When In3GaTeSeS2 in Pm is calculated with DFT-PBEsol, the formation energy is -0.4 eV per atom.

When V2O3 in C2/m is calculated with DFT (r2SCAN), the lattice constant a is 10.87 Å, the lattice constant b is 2.740 Å, the lattice constant c is 6.811 Å, the density is 5.236 g/cm³, the mean distance to the nearest neighbour is 1.893 Å and the β of the conventional cell is 110.4 °. In the lab, V2O3 (corundum, R-3c) shows a density of 4.87 g/cm³ (given as specific gravity).

When the (11-20) surface of HgZnSeTe in P3m1 (slab thickness = 6.4 Å) is calculated with DFT (r2SCAN), the ionization potential is 5.6 eV.

When a Ru atom occupying a Si lattice site (RuSi) in CdI2-type SiS2 (site fraction 1/9) is calculated with DD-r2SCANH (remark: doubtful: the run may have ended in a false, metastable or unconverged electronic or spin state), the theoretical widest gap near the Fermi level is 0.953 eV and the theoretical gap between filled and empty levels is 0.000 eV.

We ran rVV10 on Ta substituting for Nb in NbWMoS6 in P3m1 (1 in 4) (remark: doubtful: the cells may differ in a second way, such as a distortion that only some of them made, so their differences needn't come from the stated change) and found that its density of states within about 0.4 eV of the Fermi level is 0.262 states/eV per atom.

We ran DFT-PBEsol on WRu5Al4 in P4/mmm and found that its elastic constant C33 is 353.6 GPa, its elastic constant C44 is 135.6 GPa, its Poisson's ratio (Hill average) is 0.294, its longitudinal speed of sound in a polycrystal is 6.250 km/s, its transverse speed of sound in a polycrystal is 3.374 km/s and its elastic Debye temperature is 471.2 K.

When Nb substituting for Mo (site 2 of 2) in Mo2AlC in R3m (1 in 14) is calculated with hybrid DFT (HSE06), the density of states within about 0.4 eV of the Fermi level is 0.398 states/eV per atom.

When Al3Ga2N3As2 in C2 is calculated with PET-MAD-S 1.6 (machine-learned potential), the longitudinal speed of sound in a polycrystal is 6.931 km/s, the transverse speed of sound in a polycrystal is 3.949 km/s and the elastic Debye temperature is 533.2 K.